Calculated properties

Crystal, Case, Functional, Remark, ΔE vs. Pca2_1 [meV per formula unit]
tetragonal (P42/nmc) ZrO2 with Ge on 6.25% of the cation sites and Ti on 6.25% of the cation sites, "stress-free, one quasi-random Zr28Ge2Ti2O64 cell", r2SCAN, the same calculation in r2SCAN+rVV10 missed its lab check; the polar phase is strongly distorted, -12.6
"Hf₀.₇₅Zr₀.₂₅O₂ (Pbcn, SG 60) with gadolinium at 6.25% of cation sites, charge neutrality being kept by oxygen vacancies at 1.56% of oxygen sites", "cell and ions relaxed to zero stress, single Hf₂₃Zr₇Gd₂O₆₃ SQS cell", PBEsol, not checked against measurements, 102.4
"monoclinic P21/c polymorph of HfO₂ doped with lanthanum (6.25% of metal sites, each cation plane normal to the polar phase's b axis filled before the adjacent one is started) and compensated by oxygen vacancies (1.56% of oxygen sites)", "no external stress, supercell composition Hf₃₀La₂O₆₃", HSE06 on r2SCAN+rVV10 geometries, not checked against measurements, -43.9
Sr/Ta co-doped tetragonal ZrO₂ (P42/nmc) with 6.25% Sr and 12.5% Ta on the cation sites, "cell and ions relaxed to zero stress, single Zr₂₆Ta₄Sr₂O₆₄ SQS cell", r2SCAN, "the same calculation in r2SCAN+rVV10 missed its lab check; the tetragonal cell is distorted, and is tetragonal only on average", 3.1
antipolar o-ZrO₂ (Pbca) with 18.8% Ho cation substitution compensated by 4.69% vacancies on the O sublattice, "cell and ions relaxed to zero stress, single Zr₂₆Ho₆O₆₁ SQS cell", HSE06 on r2SCAN+rVV10 geometries, not checked against measurements; the polar phase is strongly distorted; a more distorted form of the stress-free polar phase is lower; the antipolar phase is strongly distorted; a more distorted form of the stress-free antipolar phase is lower, -8.0
monoclinic P21/c ZrO₂ co-doped with Mg (3.12%) and Mo (3.12%) on the cation sublattice, "cell and ions relaxed to zero stress, single Zr₃₀MgMoO₆₄ SQS cell", PBEsol, not checked against measurements, -50.1
monoclinic P21/c HfO₂ co-doped with Al (6.25%) and V (6.25%) on the cation sublattice, "cell and ions relaxed to zero stress, single Hf₂₈Al₂V₂O₆₄ SQS cell", PBEsol, not checked against measurements, -50.6
P21/c HfO₂ co-doped with 12.5% Gd on the cation sublattice and 6.25% F on the anion sublattice, "cell and ions relaxed to zero stress, single Hf₂₈Gd₄O₆₀F₄ SQS cell", LDA, not checked against measurements, -34.8
monoclinic P21/c ZrO₂ co-doped with Zn (3.12%) and Mo (3.12%) on the cation sublattice, "cell and ions relaxed to zero stress, single Zr₃₀ZnMoO₆₄ SQS cell", HSE06 on r2SCAN+rVV10 geometries, not checked against measurements, -56.4
ZrO₂ in the tetragonal P42/nmc structure with 3.12% N and 3.12% H on the anion sublattice, "no external stress, supercell composition Zr₃₂O₆₀N₂H₂", r2SCAN, the same calculation in r2SCAN+rVV10 missed its lab check, 24.8
tetragonal HfO₂ in P42/nmc with La at 3.12% and Y at 3.12% of the cation sites and O vacancies at 1.56% of the O sites for charge neutrality, "cell and ions relaxed to zero stress, single Hf₃₀LaYO₆₃ SQS cell", r2SCAN+rVV10, "this method missed its lab check; the tetragonal cell is distorted, and is tetragonal only on average", 22.1
Tb-substituted m-phase Hf₀.₅Zr₀.₅O₂ (P21/c) with a Tb cation fraction of 6.25% and a compensating O-vacancy fraction of 1.56%, "cell and ions relaxed to zero stress, single Hf₁₅Zr₁₅Tb₂O₆₃ SQS cell", HSE06 on r2SCAN+rVV10 geometries, not checked against measurements, -57.0
monoclinic P21/c Hf₀.₅Zr₀.₅O₂ co-doped with Ba (6.25%) and Ta (12.5%) on the cation sublattice, "cell and ions relaxed to zero stress, single Hf₁₃Zr₁₃Ta₄Ba₂O₆₄ SQS cell", r2SCAN+rVV10, not checked against measurements; the monoclinic phase is strongly distorted, -41.8
Sr/W co-doped tetragonal Hf₀.₅Zr₀.₅O₂ (P42/nmc) with 3.12% Sr and 3.12% W on the cation sites, "cell and ions relaxed to zero stress, single Hf₁₅Zr₁₅SrWO₆₄ SQS cell", PBEsol, the same calculation in r2SCAN+rVV10 missed its lab check, 29.9
tetragonal Hf₀.₅Zr₀.₅O₂ in P42/nmc with La at 3.12% and Gd at 3.12% of the cation sites and O vacancies at 1.56% of the O sites for charge neutrality, "cell and ions relaxed to zero stress, single Hf₁₅Zr₁₅LaGdO₆₃ SQS cell", r2SCAN, "the same calculation in r2SCAN+rVV10 missed its lab check; the tetragonal cell is distorted, and is tetragonal only on average", 20.4
"Tm-doped, O-deficient tetragonal HfO₂ (P42/nmc) with Tm on 12.5% of cation sites and compensating vacancies on 3.12% of O sites", "cell and ions relaxed to zero stress, single Hf₂₈Tm₄O₆₂ SQS cell", r2SCAN+rVV10, "this method missed its lab check; the tetragonal cell is distorted, and is tetragonal only on average", -11.2